- AgCuTl2S4 [I-42m, No. 121], (001) biaxial strain, ε = +2.4%: GGA-PBEsol elastic strain energy 3.912 meV per atom, mean biaxial stress (tension positive) 1.100 GPa
- NiCuSn4 [P4/mmm, No. 123], +3.6% shear deformation between [110] and [001]: HSE12s (remark: doubtful) elastic strain energy 2.034 meV per atom
- Sn7C [Pmm2, No. 25], under uniaxial strain of +1.5% in the [001] direction, other dimensions fixed: SevenNet-l3i5 (machine-learned potential) elastic strain energy 1.264 meV per atom, axial stress under uniaxial loading (tensile positive) 0.887 GPa
- LiSnBr3 [P21/m, No. 11], +2.25% shear deformation between [100] and [010]: GGA-PBEsol elastic strain energy 0.085 meV per atom, shearing stress (τ) 0.040 GPa
- La2Br4ICl [Amm2, No. 38], +1.2% shear deformation between [010] and [100]: r²SCAN elastic strain energy 0.286 meV per atom, shearing stress (τ) 0.221 GPa
- ZnTe, +1.5% shear deformation between [110] and [001]: GGA-PBEsol elastic strain energy 0.625 meV per atom, shearing stress (τ) 0.486 GPa
- Ti2Ge5C7 [R3m], +1.2% biaxial strain in the (0001) plane: PET-OMat-S (machine-learned potential) elastic strain energy 4.286 meV per atom, mean biaxial stress (tension positive) 4.314 GPa
- MgZn4S3Se2 [R3m], +2.4% uniaxial strain along [1-100]: PET-OMat-S (machine-learned potential) elastic strain energy 2.987 meV per atom, axial stress under uniaxial loading (tensile positive) 1.801 GPa
- Cs2AgAuTe2 [P-6m2, No. 187], -0.5% strain applied along the [0001] axis: GGA-PBEsol elastic strain energy 0.086 meV per atom, axial stress under uniaxial loading (tensile positive) -0.156 GPa
- Ge2SiN4 [Imma, No. 74], (001) biaxial strain, ε = -1.5%: PET-OMAD-S (machine-learned potential) elastic strain energy 6.290 meV per atom, mean biaxial stress (tension positive) -7.252 GPa
- beta-Ga2O3 [C2/m], +2% biaxial strain in the (001) plane, other dimensions held: r²SCAN elastic strain energy 10.85 meV per atom, mean biaxial stress (tension positive) 7.992 GPa
- Cu2CdSiSeTe3 [Cm], -3% uniaxial strain along [100]: GGA-PBEsol elastic strain energy 4.786 meV per atom, axial stress under uniaxial loading (tensile positive) -1.975 GPa
- AgBiF4 [I41/amd, No. 141], (001) biaxial strain, ε = +2.4%: GGA-PBEsol elastic strain energy 6.080 meV per atom, mean biaxial stress (tension positive) 2.674 GPa
- Fe3Si [Fm-3m, No. 225], -1.6% strain applied along the [001] axis: HISS (remark: doubtful) elastic strain energy -90.77 meV per atom, axial stress under uniaxial loading (tensile positive) 8.291 GPa
- InAlP2 [P-4m2, No. 115], (001) biaxial strain, ε = +2%: WC elastic strain energy 5.793 meV per atom, mean biaxial stress (tension positive) 1.964 GPa
- ThCdNAs [R-3m], +1.5% uniaxial strain along [11-20], other dimensions held: SevenNet-0+D3(BJ) (machine-learned potential) elastic strain energy 1.884 meV per atom, axial stress under uniaxial loading (tensile positive) 1.921 GPa
- Ba2NF [R-3m, No. 166], (0001) biaxial strain, ε = +2.4%: BLYP elastic strain energy 8.866 meV per atom, mean biaxial stress (tension positive) 2.353 GPa
- TiCoSi [P-62m, No. 189], -1.2% strain applied along the [11-20] axis: PET-MAD-S 1.6 (machine-learned potential) elastic strain energy 1.361 meV per atom, axial stress under uniaxial loading (tensile positive) -2.781 GPa
- rhombohedral graphite (C) [R-3m, No. 166], (0001) biaxial strain, ε = -0.8%: GFN1-xTB (tight binding) elastic strain energy 5.260 meV per atom, mean biaxial stress (tension positive) -12.54 GPa
- CdHgSTe [R3m, No. 160], (10-10) biaxial strain, ε = -2.4%: Stillinger-Weber (force field) elastic strain energy 8.972 meV per atom, mean biaxial stress (tension positive) -2.086 GPa
- In3Ga2P4As [Imm2, No. 44], (001) biaxial strain, ε = -1%: r2SCAN+rVV10 elastic strain energy 1.623 meV per atom, mean biaxial stress (tension positive) -1.110 GPa
- InAlN2 [P3m1, No. 156], (11-20) biaxial strain, ε = -1%: OFR2 elastic strain energy 2.688 meV per atom, mean biaxial stress (tension positive) -3.149 GPa
- AlSiTe3 [C2/m], +0.5% biaxial strain in the (001) plane: rVV10 elastic strain energy 0.514 meV per atom, mean biaxial stress (tension positive) 0.541 GPa
- 4H-SiC [P63mc], +1.6% uniaxial strain along [11-20]: LDA elastic strain energy 3.744 meV per atom, axial stress under uniaxial loading (tensile positive) 7.396 GPa
- Ca6S5Se [C2/m], -1% uniaxial strain along [100]: GGA-PBEsol elastic strain energy 0.651 meV per atom, axial stress under uniaxial loading (tensile positive) -0.912 GPa
- chalcopyrite CdSiAs2 [I-42d, No. 122], +3% shear deformation between [110] and [001]: r²SCAN elastic strain energy 3.198 meV per atom, shearing stress (τ) 1.425 GPa
- K2Li2SnTe4 [Fmm2, No. 42], (001) biaxial strain, ε = +3.6%: MACE-MPA-0+D3(BJ) (machine-learned potential) elastic strain energy 10.49 meV per atom, mean biaxial stress (tension positive) 1.434 GPa
- Cs2HfCl4Br2 [C2/m, No. 12], (100) biaxial strain, ε = +1%: vdW-DF3-opt1 elastic strain energy 0.622 meV per atom, mean biaxial stress (tension positive) 0.332 GPa
- IrPdCuGa [F-43m], +2% biaxial strain in the (001) plane: PET-MAD-S 1.6 (machine-learned potential) elastic strain energy 6.019 meV per atom, mean biaxial stress (tension positive) 3.836 GPa
- zinc-blende CdTe [F-43m], +3% uniaxial strain along [110]: LDA elastic strain energy 3.883 meV per atom, axial stress under uniaxial loading (tensile positive) 1.230 GPa
- BaTiF6 [R-3m, No. 166], -1.2% strain applied along the [11-20] axis: PET-OMat-S (machine-learned potential) elastic strain energy 0.422 meV per atom, axial stress under uniaxial loading (tensile positive) -0.741 GPa
- CeSnO4 [P4/mmm], -4.5% biaxial strain in the (001) plane, other dimensions held: rVV10+U+SOC elastic strain energy 78.88 meV per atom, mean biaxial stress (tension positive) -24.23 GPa